DFT results

a regular Al-O bond near the interface of Al2O3 on cation-terminated In0.5Ga0.5As(001), 1.3 Å into the amorphous Al2O3 from interface 1, the upper cation-terminated (001) face of In0.5Ga0.5As against Al2O3, total charge 0, reaction: among the atoms of Al-O + H2, a step that breaks Ga-O, O-Al, O-Al and H-H and forms Ga-H, In-O and O-H; HSE06 hybrid DFT (remark: one path at one site in one model; not checked against measurements); final-state energy relative to the isolated neutral site and gas-phase H2 1.31 eV
an O vacancy near the interface of amorphous HfO2 on amorphous InGaZnO4, 6.7 Å into the amorphous InGaZnO4 from interface 2, total charge 0, reaction: the O vacancy + H2 → 2 H on its cations; HSE06 hybrid DFT (remark: one path at one site in one model; may include a change elsewhere in the stack; the products have a lower arrangement; not checked against measurements); final-state energy relative to the isolated neutral site and gas-phase H2 0.52 eV
a-Al2O3/a-InGaZn4O7 interface with a nearby oxygen vacancy, 5.1 Å into the amorphous Al2O3 from interface 2, total charge 0, reaction: the O vacancy + H2 → 2 H on its cations; r2SCAN meta-GGA (remark: one path at one site in one model; not checked against measurements); final-state energy relative to the isolated neutral site and gas-phase H2 -0.88 eV
a-SiO2/a-InGaZnO4 interface with a nearby oxygen vacancy, 2.2 Å into the amorphous InGaZnO4 from interface 2, total charge 0, reaction: the O vacancy + H2 → 2 H on its cations; RPBE (remark: one path at one site in one model; an end point may not be fully relaxed; the products have a lower arrangement; not checked against measurements); final-state energy relative to the isolated neutral site and gas-phase H2 1.00 eV
regular Si-O bond near the a-ZrO2/a-SiO2 interface, 1.4 Å into the amorphous SiO2 from interface 1, total charge 0, reaction: Si-O + H2 → Si-H + H-O; RPBE (remark: one path at one site in one model; the products have a lower arrangement; not checked against measurements); final-state energy relative to the isolated neutral site and gas-phase H2 3.06 eV
an O vacancy near the interface of orthorhombic Hf0.5Zr0.5O2(100) on amorphous Al2O3, 0.7 Å into the amorphous Al2O3 from interface 1, total charge 0, reaction: the O vacancy + H2 → 2 H on its cations; RPBE (remark: one path at one site in one model; may include a change elsewhere in the stack; not checked against measurements); final-state energy relative to the isolated neutral site and gas-phase H2 -0.54 eV
a regular Hf-O bond near the interface of amorphous HfO2 on amorphous In2O3, 2.0 Å into the amorphous HfO2 from interface 1, total charge 0, reaction: Hf-O + H2 → Hf-H + H-O; r2SCAN meta-GGA (remark: one path at one site in one model; an end point may not be fully relaxed; the path dips below its end; the products have a lower arrangement; not checked against measurements); final-state energy relative to the isolated neutral site and gas-phase H2 1.41 eV
V_O near the a-Al2O3/bixbyite-In2O3(001) interface, 2.4 Å into the bixbyite In2O3 from interface 1, total charge 0, reaction: the O vacancy + H2 → 2 H on its cations; r2SCAN meta-GGA (remark: one path at one site in one model; the products have a lower arrangement; not checked against measurements); final-state energy relative to the isolated neutral site and gas-phase H2 0.54 eV
a-HfO2/a-InGa3Zn2O8 interface with a nearby oxygen vacancy, 0.7 Å into the amorphous InGa3Zn2O8 from interface 2, total charge 0, reaction: the O vacancy + H2 → 2 H on its cations; RPBE (remark: one path at one site in one model; may include a change elsewhere in the stack; not checked against measurements); final-state energy relative to the isolated neutral site and gas-phase H2 0.15 eV
a-ZrO2/a-Al2O3 interface with a nearby oxygen vacancy, 0.1 Å into the amorphous Al2O3 from interface 1, total charge 0, reaction: the O vacancy + H2 → 2 H on its cations; r2SCAN meta-GGA (remark: one path at one site in one model; not checked against measurements); final-state energy relative to the isolated neutral site and gas-phase H2 -1.64 eV
a regular Al-O bond near the interface of amorphous Al2O3 on amorphous In3GaZn2O8, 2.8 Å into the amorphous Al2O3 from interface 2, total charge 0, reaction: Al-O + H2 → Al-H + H-O; HISS (remark: one path at one site in one model; the products have a lower arrangement; not checked against measurements); final-state energy relative to the isolated neutral site and gas-phase H2 1.85 eV